SiO$_2$(101) (α-cristobalite, 4.9 single silanols/nm²), band of the C-H stretch of CH2 bonded to two C (the lower in wavenumber of 2 such; one mode per cell) at the reacting site after the step Ru(chd)(CO)3 → Ru(chd)(CO)2* + CO (chd = 1,3-cyclohexadiene), 1.6 nm² cell / r²SCAN+rVV10 (remark: such values missed their lab check in r2SCAN+rVV10; the product may have lower forms) / harmonic vibrational wavenumber ν̃: 2985 cm⁻¹ / Morse-estimated fundamental ν$_{01}$: 2851 cm⁻¹ / harmonic wavenumber with deuterium substituted for hydrogen: 2176 cm⁻¹